Computed values

PBEsol gives alpha-germanium nitride (+3.6% axial strain along [0001] at fixed cross-section) an electron band mass of 0.23 m₀.
GFN1-xTB (tight binding) predicts that AuCu5Cl6 (R3) has an electron band mass of 0.47 m₀.
revPBE gives Cr3Mn3Zn2C2 (P-4m2) a density of states within about 0.2 eV of the Fermi energy of 0.818 states/eV per atom, a spin polarization around the Fermi energy of -0.57 % and a maximum local spin moment of 2.465 μ_B.
GW (G0W0@PBEsol) gives diamond (carbon) a theoretical E_g (direct) of 7.303 eV. In experiments on it, the smallest direct gap is 7.3 eV (diamond, 298 K).
PBE predicts that ZrSiC2 (P63mc) has a harmonic average of the effective mass of holes over crystal directions of 0.755 m₀.
PBE+D3(BJ) predicts that AsSb3Se2Te4 (Pm) (remark: doubtful: the gap is so narrow that the bands may be inverted) has a harmonic average of the effective mass of holes over crystal directions of 0.139 m₀.
LDA gives Al2GaYN4 (P3m1) an electron band mass of 0.25 m₀.
PBE predicts that Al5Co2Ru3 (P2/m) (+0.5% strain applied along the [100] axis) has a distance from Al to its farthest first-shell neighbor of 3.035 Å and a mean ε_trans of -0.139 %.
r2SCAN gives a 2D slab of TiSSe (lattice fixed to that of ZrSSe) a ⟨d_NN⟩ of 2.480 Å, a distance between the outermost atomic planes of 2.875 Å and a ⟨d⟩ from the Ti site to its 6 NNs of 2.554 Å.
PBE+U gives CrRuSr2O6 (I4/m) an atomic volume of 12.3 Å^3/atom.
r2SCAN predicts that CoRu (P3m1) (ε_biax = -2% in the (0001) plane) has a density of states within about 0.2 eV of the Fermi energy of 0.997 states/eV per atom, a spin polarization around the Fermi energy of -7.47 % and a maximum local spin moment of 1.903 μ_B.
PBE gives ordered CsSnCl1.5Br1.5 (Cm) (remark: doubtful: it includes the strain energy of another functional's geometry) a heat of formation of -1.37 eV per atom.
MACE-MPA-0 (machine-learned potential) predicts that Sr2SnTiO6 (I4/m) has a lowest optical phonon frequency at Γ (imaginary shown as negative) of -43.58 cm-1.
PET-MAD-S 1.6+D3(BJ) (machine-learned potential) predicts that CsAu3PCl (P3m1) (remark: doubtful: it relaxed to a cell whose proportions differ from the given one's by over 8%) has a G_Hill of 8.83 GPa, a polycrystalline Young's modulus (Hill) of 23.47 GPa, a C11 of 51.55 GPa, a C12 of 27.54 GPa, a C13 of 16.00 GPa and a C33 of 19.25 GPa.
MACE-MPA-0 (machine-learned potential) predicts that SnGe2SiO8 (P2/m) (+1% biaxial strain in the (001) plane) has an atomic volume of 10.1 Å^3/atom.
LDA predicts that ordered Sn0.375Si0.625 (C2/c) has a harmonic average of the effective mass of holes over crystal directions of 0.191 m₀.
PBE+D3(BJ) predicts that SiC3 (Imm2) (+3% strain applied along the [100] axis) (remark: doubtful) has an electron band mass of 0.47 m₀.
PBEsol predicts that vanadium nitride (P63/mmc) (ε_biax = -0.5% in the (0001) plane) has a lowest optical phonon frequency at Γ (imaginary shown as negative) of 263.1 cm-1.
PBE gives VMoS4 (P-3m1) a density of states within about 0.4 eV of the Fermi energy of 0.250 states/eV per atom, a spin polarization around the Fermi energy of -20.88 % and a maximum local spin moment of 0.792 μ_B.
GFN1-xTB (tight binding) predicts that HfTi3O8 (C2/m) (+3% uniaxial strain along [010]) has a harmonic average of the effective mass of holes over crystal directions of 0.797 m₀, a total energy per atom referenced to zero strain of 6.487 meV atom⁻¹ and a σ_uniaxial (tensile > 0) of 6.872 GPa.
PBE predicts that tungsten trisulfide (P4/nmm) has an atomic volume of 33.0 Å^3/atom.
vdW-DF-C09 gives MoSSe (P-6m2) (+3% biaxial strain in the (0001) plane) an atomic volume of 19.7 Å^3/atom.
PBEsol gives Ni6FeMn (P4/mmm) (ε_biax = +2.4% in the (110) plane) a net spin moment of 1.21 Bohr magnetons per atom.
MACE-MPA-0 (machine-learned potential) predicts that Sr2AsVO6 (P4/mmm) has a lowest optical phonon frequency at Γ (imaginary shown as negative) of -68.48 cm-1.